Calculated properties

crystal; system; method; remark; result
the aqueous cleavage of the Si-O bond of Si(CH3)3-OSiH3 (a cluster model of a low-k organosilicate) by HF; 3 further explicit waters, etchant at 1 mol/L, associative path; PBE0-D3(BJ)/SMD//B3LYP-D4; this method missed its lab check; "free energy of the pre-reaction complex with respect to the isolated reactants at 25 °C 27.0 kJ/mol; ΔG of the adduct intermediate with respect to the separate reactants at 25 °C 111.9 kJ/mol; ΔG_PC relative to isolated reactants (T = 25 °C) 19.0 kJ/mol"
α-cristobalite SiO2(101) with 4.9 single silanols per nm²; recoil ejection of OH from the surface, kick along the outward normal to the group OH as a whole, which has 1 O-Si bond to the surface and whose O lies 0.18 Å below the highest atom, 1.63 nm² cell at 0 K; r2SCAN+rVV10 on r2SCAN geometries; not checked against measurements; energy to remove a neutral OH fragment to infinity without any relaxation 6.22 eV